Computed values

TPSS gives PbSnSbCl (Amm2) a DOS near EF (about ±0.2 eV) of 0.323 states/eV per atom and a mean magnitude of the group velocity on the Fermi surface of 7.077 10⁵ m/s.